Computed values

| formula | method | remark | result |
|---|---|---|---|
| a-HfO₂/MgSi₃ interface | r²SCAN with HSE06 band edges | a learned potential made the glass; doubtful | p-type SBH 4.504 eV |
| CsICl₂ (01-12)/BaGeO₃ (001) | r²SCAN+rVV10 with HSE06 band edges | - | band offset VBM(CsICl₂) − VBM(BaGeO₃) 0.71 eV; band offset CBM(CsICl₂) − CBM(BaGeO₃) -1.59 eV |
| CuAlTe₂ (110)/cubic CdSe (110) | r²SCAN+rVV10 with HSE06 band edges | - | band offset VBM(CuAlTe₂) − VBM(CdSe) 0.88 eV; band offset CBM(CuAlTe₂) − CBM(CdSe) 1.60 eV |
| P-43m Cu3VSe4(110) on R3m BaTiO3(11-20) | r²SCAN+rVV10 with HSE06 band edges | - | band offset VBM(Cu₃VSe₄) − VBM(BaTiO₃) 2.17 eV; band offset CBM(Cu₃VSe₄) − CBM(BaTiO₃) 0.20 eV |
| WB₂ in contact with H-terminated diamond (111) | r²SCAN with HSE06 band edges | this method failed its lab check | n-type SBH 4.81 eV; p-type SBH 0.48 eV |
| Gd₃BiO₃ (001) on SrMg₂As₂ (0001) | r²SCAN+rVV10 | - | ideal work of separation (W_sep) 1.16 J/m²; minimum distance across the interface d_min 2.00 Å; interface dipole Δ -0.94 eV |
| a-HfSiO₄/Ni interface | r2SCAN meta-GGA | a learned potential made the glass; this method failed a lab check: effective work function on HfO₂ | gate electrode EWF 4.459 eV |
| a-Hf₀.₆Sm₀.₄O₁.₈ gate dielectric on GaN | r²SCAN with hybrid band edges | a learned potential made the glass; this method failed a lab check: barrier for electrons; 4f levels left out | CBO (barrier for electrons) 1.666 eV |